First-principles data

We ran r2SCAN+rVV10 on a free-standing (010) film of 2 cation layers cut from antipolar orthorhombic (Pbca) HfO2 (indexed on a 10.0 × 5.2 × 5.0 Å cell, bare) (remark: not checked against measurements; the film left that phase as it relaxed, and what it became depends on the search) and found that its average bond length d_avg in cation layer 1 from the surface (mean of both sides of the slab) is 2.049 Å.

When a free-standing (110) film of 6 cation layers cut from tetragonal (P42/nmc) Hf0.5Zr0.5O2 (indexed on a 3.6 × 3.6 × 5.2 Å cell, Hf and Zr in alternate planes, with 1 HF taken up on each face per 26 Å² cell) is calculated with r2SCAN+rVV10 (remark: not checked against measurements; it may have no barrier to the lower form; only metastable), the average bond length d_avg in cation layer 1 from the surface (mean of both sides of the slab) is 2.114 Å, the average bond length d_avg in cation layer 2 from the surface (mean of both sides of the slab) is 2.170 Å and the average bond length d_avg in cation layer 3 from the surface (mean of both sides of the slab) is 2.151 Å.